DFT results

crystal	case	theory	remark	lowest unoccupied level of the slab (after the step, with any gaseous product gone, relative to vacuum) [eV]
(2×1) phase of H-capped Si(001)	reaction CH3(g) + H* → CH4(g) (abstraction by a radical) at a surface Si atom, 2.36 nm² cell	r2SCAN+rVV10	its k-points omit Γ, so the gap may be too wide	-3.90
α-cristobalite SiO₂(101) with a single-silanol density of 4.9 nm⁻²	reaction O-AlMeCl* + N2H4 → O-AlCl(NHNH2)* + CH4 (co-reactant's ligand exchange; following O-H* + AlMe2Cl → O-AlMeCl* + CH4; the grafted Al is bonded to one O and one OH of the surface), 1.63 nm² cell	HSE06-D3(BJ)//r2SCAN+rVV10	-	-1.65
otherwise clean AlN(101̄0) surface	reaction B(C2H5)3(g) + NH2* → NH(B(C2H5)2)* + C2H6(g) (exchange with a surface group; the two bonds swap partners) at a surface Al atom, a neighbouring N bears H, 1.23 nm² cell	HSE06-D3(BJ)//r2SCAN+rVV10	its k-points omit Γ, so the gap may be too wide	-2.02
Ge(111), with one H on each top Ge atom	etch step (*Ge)2GeF2 + HF(g) + H2O(g) → (*Ge)GeF3 + *GeH + H2O(g) (HF breaking the Ge-Ge back bond, with H2O as the proton's relay; once the site has reacted with 1 HF), 1.25 nm² cell	r2SCAN+rVV10	its k-points omit Γ, so the gap may be too wide	-3.96